{"formula": "the reaction AlH2(acac)* → AlH(acac)* + H* on Ir(111)", "case": "acac: acetylacetonate", "xc": "rev-vdW-DF2", "remark": "this method missed its lab check", "ETS − E(gas-phase reactant) [eV]": -3.73}
{"formula": "HCOOH* → HCOO* + H* on Mo(110) precovered with 5.3 Br/nm²", "case": "periodic surface cell of 1.12 square nanometres", "xc": "rev-vdW-DF2", "remark": "this method missed its lab check on clean surfaces' barriers; the layer rearranges into a higher form than its reference, and a lower one may exist; any barrier to entering the layer is left out", "ETS − E(gas-phase reactant) [eV]": -0.57}
{"formula": "reaction HCOOH* → HCO* + OH* on Ru(10-15) precovered with 0.6 cymene per nm²", "case": "1.69 nm² cell, cymene: p-cymene", "xc": "rev-vdW-DF2", "remark": "this method missed its lab check on clean surfaces' barriers; the search may have missed a lower arrangement of the layer; any barrier to entering the layer is left out", "ETS − E(gas-phase reactant) [eV]": -0.84}
{"formula": "the reaction cyclo[C(CH2CH3)CH2CH2CH2CH]* → cyclo[C(CH2CH3)CH2CH2CHCH]* + H* on Rh(111)", "xc": "RPBE//rev-vdW-DF2", "ETS − E(gas-phase reactant) [eV]": 0.86}
{"formula": "bond scission of adsorbed CH₃CH₂CH₃ that gives CH₃CH₂CH₂* and H* on copper (111)", "xc": "RPBE//rev-vdW-DF2", "ETS − E(gas-phase reactant) [eV]": 2.03}
{"formula": "I atom transfer from adsorbed SiH₃I to the Si-terminated C54-TiSi₂(111) surface, leaving SiH₃*", "xc": "r2SCAN+rVV10//rev-vdW-DF2", "remark": "the same calculation in rev-vdW-DF2 missed its lab check; it probably has a faster way to split", "ETS − E(gas-phase reactant) [eV]": -0.04}
{"formula": "cyclo[CH₂CH₂CH₂CH₂CH₂CH₂CH₂CH₂]* to cyclo[CH₂CH₂CH₂CH₂CH₂CH₂CH₂CH]* + H* over Al-terminated θ-CuAl₂(001)", "xc": "RPBE//rev-vdW-DF2", "ETS − E(gas-phase reactant) [eV]": 1.92}